DFT results

CuZnAs2O7 (space group P21/c) by r2SCAN shifted to the HSE06 gap → n (λ = 589 nm, E at 44° to c) 1.74, refractive index at 589 nm in a direction 21° from the a axis 1.85, refractive index n_b at 589 nm 1.87
RbLaIn2Cl6 (space group R3) by r2SCAN+rVV10 shifted to the HSE06 gap → real part of the refractive index at 589 nm with the electric field perpendicular to c 1.92, n_c(589 nm) 1.91
KBaUO₄ (space group I4mm) by r2SCAN+U shifted to the HSE06 gap → real part of the refractive index at 589 nm with the electric field perpendicular to c 1.89, n_c(589 nm) 1.97
LiPb₂NiO₆ (space group P1) by r2SCAN+U shifted to the HSE06 gap → n (λ = 589 nm, E at 56° to c) 2.44, n (λ = 589 nm, E at 41° to c) 2.78, refractive index at 589 nm in a direction 32° from the a axis 3.01
PrAs₂ (space group P2₁/c) by r2SCAN shifted to the HSE06 gap → refractive index at 589 nm nearly normal to the bc plane 4.10, n (λ = 589 nm, E at 5° to c) 4.14, refractive index n_b at 589 nm 4.51
tetragonal perovskite SrSnO₃ by r2SCAN shifted to the HSE06 gap → real part of the refractive index at 589 nm with the electric field perpendicular to c 1.95, n_c(589 nm) 1.96
Na₃FeH₇ (space group P4₂/mnm) by r2SCAN shifted to the HSE06 gap → real part of the refractive index at 589 nm with the electric field perpendicular to c 1.76, n_c(589 nm) 1.78
KBeP (space group C2/m) by r2SCAN shifted to the HSE06 gap → n (λ = 589 nm, E at 33° to c) 2.16, refractive index at 589 nm in a direction 48° from the a axis 2.61, refractive index n_b at 589 nm 2.82
Li₂FeV(P₂O₇)₂ (space group P1) by r2SCAN+U shifted to the HSE06 gap → principal refractive index at 589 nm approximately along b* 1.69, n (λ = 589 nm, E at 20° to c) 1.72, refractive index at 589 nm in a direction 21° from the a axis 1.74
Sb₂TeS₂ (space group R3̄m) by r2SCAN+rVV10 shifted to the HSE06 gap → real part of the refractive index at 589 nm with the electric field perpendicular to c 6.63, n_c(589 nm) 5.22
Be₂(AsO₄)(OH)·2H₂O (space group P2₁/c) by r2SCAN+rVV10 shifted to the HSE06 gap → n (λ = 589 nm, E at 20° to c) 1.53, refractive index n_b at 589 nm 1.55, refractive index at 589 nm in a direction 47° from the a axis 1.56
BaSn2F10 (space group C2/c) by r2SCAN shifted to the HSE06 gap → refractive index n for 589 nm light polarised almost normal to the a–b plane 1.50, refractive index n_b at 589 nm 1.50, refractive index at 589 nm in a direction 5° from the a axis 1.52